Computed values

At the GGA-PBEsol level, In4Ga4Al4P11N (space group Fmm2, no. 42) shows an energy of mixing from InGaAlN3 and InGaAlP3 in the Pmm2 structure of 36.30 meV/atom.